First-principles data

A Si atom (in a molecule with no bond to the surface; bonded to 3 H and N) of intact adsorbed SiH3(NiPr2) on OH-terminated amorphous SiO₂ (4.1 OH nm⁻²) (coverage 0.69 per nm²) was studied in HSE06 ΔSCF on r2SCAN+rVV10 geometries (remark: not checked against measurements; one small patch, and a learned potential made the glass; the surface is metastable, as it has a lower form; at best metastable, as a reacted form is lower), where its Si 2p3/2 binding energy shift relative to Si bonded to 3 H and N in gas-phase SiH₃(NiPr₂) equals 0.40 eV. Within PBEsol ΔSCF on r2SCAN+rVV10 geometries, a Si atom (in H8NSi3; bonded to 2 H and N, and to O of the surface) of reacted trisilylamine (split into H8NSi3 (on O and Zn) and H (on Ga)) on bare non-crystalline InGaZnO₄ (coverage 0.86 per nm²) (remark: not checked against measurements; one small patch, and a learned potential made the glass; other products may be lower) is found to have a Si 2p3/2 binding energy shift relative to Si bonded to 3 H and N in gas-phase SiH₃(NSi₂H₆) of 0.38 eV. Within PBEsol ΔSCF on r2SCAN+rVV10 geometries, a Si atom (bonded to 4 F, and to W of the surface) of intact adsorbed SiF4 on bare W(110) (coverage 0.88 per nm²) (remark: not checked against measurements; partly dissociated, with a bond stretched by over 18%; at best metastable, as a reacted form is lower) is found to have a Si 2p3/2 BE shift from Si with 4 bonded F neighbors in SiF₄ vapor (WF of the adsorbate-free surface added) of -4.82 eV. A Si atom (bonded to H and 3 N) of intact adsorbed SiH(NMe2)3 on Ru(0001), with a quarter layer of O in hcp hollows (2×2) (coverage 0.99 per nm²) was studied in PBEsol ΔSCF on r2SCAN+rVV10 geometries (remark: not checked against measurements; at best metastable, as a reacted form is lower), where its core-level Si 2p3/2 binding-energy shift (relative to Si bonded to H and 3 N in gaseous SiH(NMe2)3, after adding the adsorbate-free surface's work function) equals 0.52 eV. A Si atom (bonded to 3 H and N, and to O of the surface) of intact adsorbed trisilylamine on bare MgO(100) surface (coverage 0.71 per nm²) was studied in HSE06 ΔSCF on r2SCAN+rVV10 geometries (remark: not checked against measurements; at best metastable, as a reacted form is lower), where its Si 2p3/2 binding energy shift relative to Si bonded to 3 H and N in gas-phase SiH₃(NSi₂H₆) equals -1.57 eV. A Si atom (bonded to 2 H and 2 Cl) of intact adsorbed SiH2Cl2 on bare AlN(10-10) surface (coverage 1.08 per nm²) was studied in r2SCAN ΔSCF on r2SCAN+rVV10 geometries (remark: not checked against measurements; at best metastable, as a reacted form is lower; less sure, as electrons probably drifted into a level that the hole pulls down), where its Si 2p3/2 binding energy shift with respect to Si bound to 2 H and 2 Cl atoms in gaseous SiH₂Cl₂ equals -0.40 eV and its final-state contribution to the Si 2p3/2 core-level shift relative to Si bonded to 2 H and 2 Cl in gas-phase SiH₂Cl₂ equals -1.63 eV. A Si atom (in C6H18N3Si; bonded to 3 N, and to Ir of the surface) of reacted SiH(NMe2)3 (split into C6H18N3Si (on Ir) and H (on Ir)) on bare Ir(111) surface (coverage 0.98 per nm²) was studied in r2SCAN ΔSCF on r2SCAN+rVV10 geometries (remark: not checked against measurements; other products may be lower), where its core-level Si 2p3/2 binding-energy shift (relative to Si bonded to H and 3 N in gaseous SiH(NMe2)3, after adding the adsorbate-free surface's work function) equals 0.32 eV, its initial-state part of the Si 2p3/2 shift (relative to Si bonded to H and 3 N in gaseous SiH(NMe2)3, after adding the adsorbate-free surface's work function) equals 2.86 eV and its final-state (screening) part of the Si 2p3/2 shift (relative to Si bonded to H and 3 N in gaseous SiH(NMe2)3, after adding the adsorbate-free surface's work function) equals -2.54 eV. Within PBEsol ΔSCF on r2SCAN+rVV10 geometries, a Si atom (in C3H9Si; bonded to 3 C, and to N of the surface) of the adsorbed product of the step SiMe3(NMe2) → SiMe3* + NMe2* on bare TiN(100) (coverage 0.86 per nm²) (remark: not checked against measurements; the product may have lower forms; the hole is probably overscreened in this small cell) is found to have a core-level Si 2p3/2 binding-energy shift (relative to Si bonded to N and 3 C in gaseous SiMe3(NMe2), after adding the adsorbate-free surface's work function) of -1.44 eV. A Si atom (bonded to 2 N and 2 C) of intact adsorbed SiMe2(NMe2)2 on CoSi₂(111) (bare, Si-Co-Si termination) (coverage 0.91 per nm²) was studied in r2SCAN ΔSCF on r2SCAN+rVV10 geometries (remark: not checked against measurements; the hole is probably overscreened in this small cell), where its core-level Si 2p3/2 binding-energy shift (relative to Si bonded to 2 N and 2 C in gaseous SiMe2(NMe2)2, after adding the adsorbate-free surface's work function) equals 1.76 eV and its final-state (screening) part of the Si 2p3/2 shift (relative to Si bonded to 2 N and 2 C in gaseous SiMe2(NMe2)2, after adding the adsorbate-free surface's work function) equals -1.90 eV. A Si atom (in H2ISi; bonded to 2 H and I, and to Si of the surface) of the adsorbed product of the step Si-H* + SiH2I2 → Si-SiH2I* + HI on 2×1-reconstructed Si(100) slab with both atoms of every dimer singly H-terminated (coverage 0.85 per nm²) was studied in PBEsol ΔSCF on r2SCAN+rVV10 geometries (remark: not checked against measurements; the product may have lower forms), where its Si 2p3/2 binding energy shift with respect to Si bound to 2 H and 2 I atoms in gaseous SiH₂I₂ equals -2.62 eV. A Si atom (in ClH2Si; bonded to 2 H and Cl, and to O of the surface) of reacted SiH2Cl2 (split into ClH2Si (on O and Zr) and Cl (on Zr)) on clean (-111)-oriented monoclinic ZrO₂ surface (coverage 0.75 per nm²) was studied in PBEsol ΔSCF on r2SCAN+rVV10 geometries (remark: not checked against measurements; other products may be lower), where its Si 2p3/2 binding energy shift with respect to Si bound to 2 H and 2 Cl atoms in gaseous SiH₂Cl₂ equals -1.63 eV. Within PBEsol ΔSCF on r2SCAN+rVV10 geometries, a Si atom (in C4H13N2Si; bonded to H and 2 N, and to O of the surface) of the adsorbed product of the step O-H* + SiH(NMe2)3 → O-SiH(NMe2)2* + HNMe2 on hydroxylated α-Al₂O₃(0001) surface with 15.3 bridging OH groups per nm² (coverage 0.73 per nm²) (remark: not checked against measurements; the product may have lower forms) is found to have a core-level Si 2p3/2 binding-energy shift (relative to Si bonded to H and 3 N in gaseous SiH(NMe2)3) of -0.44 eV. Within HSE06 ΔSCF on r2SCAN+rVV10 geometries, a Si atom (in C2H9N2Si; bonded to H and 2 N, and to N of the surface) of the adsorbed product of the step N-SiH(NMe2)2* + NH3 → N-SiH(NH2)(NMe2)* + HNMe2 (earlier: SiH(NMe2)3 binds at N-H and loses NMe2 as HNMe2) on β-Si₃N₄ (0001) with surface densities of 6.0 nm⁻² for NH₂ and 6.0 nm⁻² for NH (coverage 0.67 per nm²) (remark: not checked against measurements; the product may have lower forms) is found to have a core-level Si 2p3/2 binding-energy shift (relative to Si bonded to H and 3 N in gaseous SiH(NMe2)3) of -1.09 eV. Within r2SCAN ΔSCF on r2SCAN+rVV10 geometries, a Si atom (in C3H9Si; bonded to 3 C, and to O of the surface) of the adsorbed product of the step SiMe3Cl → SiMe3* + Cl* on bare monoclinic HfO2(-111) (coverage 0.76 per nm²) (remark: not checked against measurements; the product may have lower forms) is found to have a Si 2p3/2 binding energy shift relative to Si bonded to 3 C and one Cl in gas-phase SiMe3Cl of -1.12 eV, an initial-state part of the Si 2p3/2 shift (relative to Si bonded to 3 C and Cl in gaseous SiMe3Cl) of -0.12 eV and a final-state (screening) part of the Si 2p3/2 shift (relative to Si bonded to 3 C and Cl in gaseous SiMe3Cl) of -1.00 eV. A Si atom (in C3H9Si; bonded to 3 C, and to S of the surface) of the adsorbed product of the step S-H* + SiMe3(NMe2) → S-SiMe3* + HNMe2 on zinc-blende ZnS(110), with one H2S for each top Zn, a third of them split into SH and H (coverage 0.82 per nm²) was studied in r2SCAN ΔSCF on r2SCAN+rVV10 geometries (remark: not checked against measurements; the surface is metastable, as it has a lower form; the product may have lower forms), where its Si 2p3/2 core-level shift (CLS) referenced to Si with one N and 3 C neighbors in the free SiMe3(NMe2) molecule equals 0.03 eV, its initial-state part of the Si 2p3/2 shift (relative to Si bonded to N and 3 C in gaseous SiMe3(NMe2)) equals 1.34 eV and its final-state (screening) part of the Si 2p3/2 shift (relative to Si bonded to N and 3 C in gaseous SiMe3(NMe2)) equals -1.31 eV. Within RPBE ΔSCF on r2SCAN+rVV10 geometries, a Si atom (in C3H9Si; bonded to 3 C, and to O of the surface) of reacted SiHMe3 (split into C3H9Si (on O) and H (on Mo)) on Mo(110) surface with a 1/2 ML (2×1) oxygen overlayer in threefold sites (coverage 0.89 per nm²) (remark: not checked against measurements; other products may be lower) is found to have a core-level Si 2p3/2 binding-energy shift (relative to Si bonded to H and 3 C in gaseous SiHMe3, after adding the adsorbate-free surface's work function) of -0.07 eV. Within PBEsol ΔSCF on r2SCAN+rVV10 geometries, a Si atom (in C5H16NSi2; bonded to N and 3 C) of reacted SiMe3(NHSiMe3) (split into C5H16NSi2 (on Ru) and CH3 (on Ru)) on bare RuAl(110) surface (coverage 1.00 per nm²) (remark: not checked against measurements; other products may be lower) is found to have a core-level Si 2p3/2 binding-energy shift (relative to Si bonded to N and 3 C in gaseous SiMe3(NHSiMe3), after adding the adsorbate-free surface's work function) of -0.31 eV. A Si atom (in C6H18N3Si; bonded to 3 N, and to Ni of the surface) of reacted SiH(NMe2)3 (split into C6H18N3Si (on Al and Ni) and H (on Ni)) on bare NiAl(110) (coverage 1.08 per nm²) was studied in PBEsol ΔSCF on r2SCAN+rVV10 geometries (remark: not checked against measurements; other products may be lower), where its core-level Si 2p3/2 binding-energy shift (relative to Si bonded to H and 3 N in gaseous SiH(NMe2)3, after adding the adsorbate-free surface's work function) equals -0.29 eV. A Si atom (bonded to 4 Cl) of intact adsorbed SiCl4 on bare Rh(111) (coverage 1.01 per nm²) was studied in RPBE ΔSCF on r2SCAN+rVV10 geometries (remark: not checked against measurements; at best metastable, as a reacted form is lower), where its Si 2p3/2 BE shift from Si with 4 bonded Cl neighbors in SiCl₄ vapor (WF of the adsorbate-free surface added) equals -1.76 eV. A Si atom (bonded to H and 3 C) of intact adsorbed SiHMe3 on clean C54 TiSi₂(001) surface (coverage 0.64 per nm²) was studied in PBEsol ΔSCF on r2SCAN+rVV10 geometries (remark: not checked against measurements; the thin slab distorts; the surface is metastable, as it has a lower form; at best metastable, as a reacted form is lower), where its core-level Si 2p3/2 binding-energy shift (relative to Si bonded to H and 3 C in gaseous SiHMe3, after adding the adsorbate-free surface's work function) equals -0.95 eV. A Si atom (in C3H9Si; bonded to 3 C, and to O of the surface) of the adsorbed product of the step SiMe3(NMe2) → SiMe3* + NMe2* on clean anatase-TiO₂(101) slab (coverage 0.86 per nm²) was studied in r2SCAN ΔSCF on r2SCAN+rVV10 geometries (remark: not checked against measurements; the product may have lower forms), where its Si 2p3/2 core-level shift (CLS) referenced to Si with one N and 3 C neighbors in the free SiMe3(NMe2) molecule equals 0.45 eV, its initial-state part of the Si 2p3/2 shift (relative to Si bonded to N and 3 C in gaseous SiMe3(NMe2)) equals 1.60 eV and its final-state (screening) part of the Si 2p3/2 shift (relative to Si bonded to N and 3 C in gaseous SiMe3(NMe2)) equals -1.15 eV. Within PBEsol ΔSCF on r2SCAN+rVV10 geometries, a Si atom (bonded to 2 H and N, and to Ni of the surface) of intact adsorbed trisilylamine on clean NiSi(010) (Pnma setting, b the shortest axis) (coverage 0.89 per nm²) (remark: not checked against measurements; the thin slab distorts; the surface is metastable, as it has a lower form; partly dissociated, with a bond stretched by over 18%; at best metastable, as a reacted form is lower) is found to have a Si 2p3/2 XPS chemical shift vs. Si bonded to 3 H and N in the free SiH₃(NSi₂H₆) molecule, corrected by adding the work function of the surface without the adsorbate of -1.73 eV.